Calculated properties

monoclinic Cs2Ge2S5 [C2/c, No. 15] by r²SCAN+rVV10 -> specific heat c_v at 298 K 0.357 J g⁻¹ K⁻¹